DFT results

the (110) RuPdAs surface (F-43m) (8.1 Å thin film) was studied in DFT (LDA), where its N(E) within ~0.2 eV of EF equals 0.643 states/eV per atom.
A thin (001)-oriented layer of Mg2Pd2Ga3 (about 12 Å thick, orientation given in the ordered crystal's axes, with zinc in place of the outermost gallium) was studied in DFT-HSE06 (remark: doubtful), where its N(E) within ~0.2 eV of EF equals 0.268 states/eV per atom.
the (110) YHf4Co5 surface (P4/mmm) (8.9 Å thin film) was studied in DFT-HSE06, where its N(E) within ~0.2 eV of EF equals 0.412 states/eV per atom, its near-EF spin polarization equals 16.33 % and its largest atomic spin magnetic moment equals 1.690 μ_B.
Within DFT-HSE06, Fe4PdNi5 (Pmmm) is found to have a N(E) within ~0.2 eV of EF of 0.298 states/eV per atom, a near-EF spin polarization of -32.92 % and a largest atomic spin magnetic moment of 3.359 μ_B.